Simulation summary

r²SCAN predicts that orthorhombic Rb2PdOSe (Imm2) has a calculated band gap of 1.19 eV.

DD-r2SCANH gives orthorhombic ordered In0.25Al0.75P0.25As0.75 (Pmm2) ([010] axis strained by -3%, remaining dimensions unchanged) a calculated band gap of 1.92 eV.

HSE06 predicts that tetragonal Ta2Nb4Mo3W3 (I4/mmm) has a calculated band gap of 0.00 eV.

r²SCAN gives monoclinic ordered Mg0.25Zn0.75Te0.25Se0.75 (Pm) (cell parameters taken from CdZn3TeSe3) a calculated band gap of 1.63 eV.

HSE06+D3(BJ) gives Hf3STe3Se2 (P1) (remark: doubtful) a calculated band gap of 0.55 eV.

HSE06 gives Ba3As2 (P-3m1) a calculated band gap of 0.66 eV.

HSE06 predicts that monoclinic Ni2AgAl3 (P2/m) has a calculated band gap of 0.00 eV.

DD-r2SCANH gives white P (P-1) (at 1.5 GPa) a calculated band gap of 3.62 eV. Measurements on P (fibrous red phosphorus, P-1) at ambient pressure find a band gap of 1.9 eV.

HSE06 gives CsLiMgTe2 (I-4m2) a calculated band gap of 3.25 eV.

r2SCAN+D4+SOC predicts that tetragonal ordered Mg0.4Hg0.2Zn0.4Se (I-4m2) (P = 0.5 GPa) has a calculated band gap of 1.39 eV.

HSE06 gives rhombohedral ordered PbS0.5Te0.5 (R-3m) a calculated band gap of 0.91 eV.

r2SCANh gives NaSrAlH6 (F-43m) (+1.5% shear strain between [001] and [110]) a calculated band gap of 3.80 eV.

PBEsol+DMFT predicts that rhombohedral Sr2RuGa (R3m) ((0001) in-plane biaxial strain of -0.75%) has a calculated band gap of 0.00 eV.

HSE06 predicts that orthorhombic ordered Sr0.75Ca0.25O (Cmmm) has a calculated band gap of 4.81 eV.

PBEsol gives rhombohedral PdGaO2 (R-3m) a calculated band gap of 0.00 eV.

rVV10 gives 1T-TaSe2 ([1-100] axis strained uniaxially by +2%) a calculated band gap of 0.00 eV. As measured, unstrained TaSe2 (2H, P63/mmc) has a band gap of 0 eV (a metal, no gap).